First-principles data

According to DFT (PBEsol), triclinic Ag4CdHgSn2S4Se4 (P1) (P = 1 GPa) has a volume of 25.0 Å³/atom. According to DFT (r2SCAN), monoclinic Ca2Cu3PdGe2P2 (C2) (+0.8% biaxial strain parallel to (001)) has a longest distance from Cu to its first shell of neighbours of 2.473 Å and a strain normal to the (001) plane of -0.755 %.